FeB-type PtY, +2.4% uniaxial strain along [001] by GGA-PBEsol → near-Fermi-level density of states (DOS, window half-width ≈ 0.2 eV) 0.605 states/eV per atom, E_strained − E_unstrained 3.554 meV/atom, uniaxial tensile stress (negative in compression) 2.247 GPa
WNi (Pmm2), -1.5% biaxial strain in the (001) plane, other dimensions held by PET-OMat-S (machine-learned potential) → E_strained − E_unstrained 10.70 meV/atom, average in-plane stress (σxx + σyy)/2 (tensile > 0) -8.774 GPa